Calculated properties

La3ScO6 (P3m1)
functional: DFT (PBE)
remark: doubtful
hole effective mass (harmonic mean over directions): 4.275 m0

WSSe, sheet, -1% biaxial strain in its plane
functional: GFN1-xTB (tight binding)
hole effective mass (harmonic mean over directions): 0.788 m0
strain energy per atom: 2.372 meV/atom
mean in-plane stress (σ_xx + σ_yy)/2 (negative in compression): -1.316 N/m